DFT results

PBEsol ΔSCF on r2SCAN+rVV10 geometries predicts that a surface Mo atom (bonded to 10 Mo, and to Cl and Hf of the adsorbate; 0.1 Å below the adsorbate-free surface's top heavy atom) beside reacted HfCp2Cl2 (split into C10H9ClHf (on Mo), H (on Mo) and Cl (on Mo)) on bare Mo(110) slab (surface coverage 0.89 nm⁻²) (remark: its lab check passed, but had no case like this; other products may be lower) has a core-level Mo 3d5/2 binding energy (from the Fermi level, calibrated to one measured line) of 227.53 eV and a core-level Mo 3d5/2 binding-energy shift (relative to the substrate's own line) of -0.37 eV.